First-principles data

According to GGA-PBEsol, the point defect O_N (site 3 of 6) in GaAlN2 [P3m1, trigonal] (1 out of 24) (remark: doubtful) has a substitution energy E_sub of -0.46 eV.
At the r²SCAN level, the (100) face of WP [I4_1md, tetragonal] (6.4 Å thick film) shows an electronic DOS in a window of about ±0.2 eV centered on the Fermi energy of 0.607 states/eV per atom.
At the r²SCAN level, PbBiSbO3S3 [P1] shows a hole effective mass m_h* harmonically averaged over directions of 1.358 m0.
According to GGA-PBE, the point defect Vac_As× (site 2 of 3) in Ga5P2As3 [Cm, monoclinic] (supercell size: 30 atoms) (remark: doubtful) has a net spin magnetization integrated over the cell of 0.108 Bohr magnetons and a largest single-site spin moment (m_max) of 0.015 Bohr magnetons.